Simulation summary

With r2SCAN ΔSCF on r2SCAN+rVV10 geometries, we obtain for a C atom (bonded to H and 2 C; one of 5 alike) of intact adsorbed aniline on hydroxylated hexagonal La2O3(0001) surface at a coverage of 10.0 OH nm⁻² (adsorption density 0.83 nm⁻²) (remark: not checked against measurements; one of several forms of this termination; the surface is metastable, as it has a lower form; a bond of the surface opens) an initial-state part of the C 1s shift (relative to C bonded to H and 2 C in gaseous aniline, a mean over 5 such atoms) of 0.16 eV.
Calculations on a C atom (in C3H8N; bonded to 3 H and C) of the adsorbed product of the step Zr(NEtMe)4 → Zr(NEtMe)3* + NEtMe* on bare, unpassivated (100) TiN (adsorption density 0.86 nm⁻²) with r2SCAN ΔSCF on r2SCAN+rVV10 geometries (remark: not checked against measurements; the product may have lower forms) yield an initial-state part of the C 1s shift (relative to C bonded to 3 H and C in gaseous Zr(NEtMe)4, after adding the adsorbate-free surface's work function) of 0.28 eV.